DFT results

HSE06 gives LiAgAl<sub>2</sub> (space group P4/mmm) (constrained to the PdAgAl<sub>2</sub> lattice) an electronic DOS in a window of about ±0.2 eV centered on the Fermi energy of 0.263 states/eV per atom and a Fermi-surface average of v<sub>F</sub> of 9.429 10⁵ m/s.
r2SCAN gives YZn<sub>2</sub>Al<sub>2</sub> (space group I4/mmm) an electronic DOS in a window of about ±0.2 eV centered on the Fermi energy of 0.259 states/eV per atom, a VRH shear modulus G of 55.88 GPa, a Hill Young's modulus E<sub>H</sub> of 138.7 GPa, an elastic stiffness constant C<sub>11</sub> of 153.8 GPa, an elastic stiffness constant C<sub>12</sub> of 41.76 GPa and an elastic stiffness constant C<sub>13</sub> of 68.03 GPa.